We ran optB86b-vdW on few-layer WS2 (N = 3) with AbA CaC AcA stacking order (sites labeled bottom to top, uppercase for anions and lowercase for cations) (remark: not checked against measurements) and found that its lattice constant (fixed at the lone layer's) is 3.168 Å, its interlayer binding energy (per interface) is 25.14 meV/Å², its electrostatic potential step (vacuum above minus below) is 57.3 mV and its out-of-plane 2D polarization (positive upward) is 0.507 pC/m.